Calculated properties

r²SCAN gives ZnTe (P3m1) a lowest zone-centre optic mode frequency (negative when imaginary) of 21.20 cm⁻¹, an average high-frequency dielectric constant of 7.753 and a static refractive index n(0) averaged over directions of 2.784. Experimentally, ZnTe (cubic, F-43m) has an electronic permittivity of 7.3 (300 K). Experimentally, ZnTe (zincblende, F-43m) has a refractive index of 2.8 (at 1030 nm).

GGA-PBEsol gives LaBiAl2O6 (R3) (+3% equibiaxial strain in (0001)) a lowest zone-centre optic mode frequency (negative when imaginary) of 78.50 cm⁻¹, an average high-frequency dielectric constant of 5.568, a static refractive index n(0) averaged over directions of 2.360 and an optical birefringence (extraordinary minus ordinary) of -0.035.

GGA-PBEsol predicts that Hf2C (P-31m) has a lowest zone-centre optic mode frequency (negative when imaginary) of 63.84 cm⁻¹.

PET-OMat-S (machine-learned potential) predicts that PtSi2 (Fm-3m) has a lowest zone-centre optic mode frequency (negative when imaginary) of 222.9 cm⁻¹.

GGA-PBEsol predicts that HfSeH2 (Pmn21) has a lowest zone-centre optic mode frequency (negative when imaginary) of 101.1 cm⁻¹.

HSE predicts that Nb2Ni3Co (R-3m) (at p = 7.5 GPa) has a lowest zone-centre optic mode frequency (negative when imaginary) of 31.51 cm⁻¹.

HISS gives Ba2GeO4 (barium orthogermanate) (I4/mmm) (uniaxial strain ε = -1% along [001]) a lowest zone-centre optic mode frequency (negative when imaginary) of 108.8 cm⁻¹.

GAM gives PbCdSn2Se4 (P2/m) (uniaxial strain ε = +1.5% along [100]) a lowest zone-centre optic mode frequency (negative when imaginary) of -63.88 cm⁻¹.

MACE-MPA-0 (machine-learned potential) gives Rb3ClI2 (P-3m1) a lowest zone-centre optic mode frequency (negative when imaginary) of 35.70 cm⁻¹.

PET-OMat-S (machine-learned potential) gives Na2HgSiS4 (I-42m) a lowest zone-centre optic mode frequency (negative when imaginary) of 45.68 cm⁻¹.

GGA-PBEsol predicts that YCo2B2 (Fddd) has a lowest zone-centre optic mode frequency (negative when imaginary) of 118.0 cm⁻¹, a total EPC strength λ of 0.428 and an electron mean free path (EMFP) at room temperature of 4.248 nm.

GGA-PBEsol predicts that Ga4AlN2As3 (R3m) (+0.5% biaxial strain in the (0001) plane) has a lowest zone-centre optic mode frequency (negative when imaginary) of 45.67 cm⁻¹.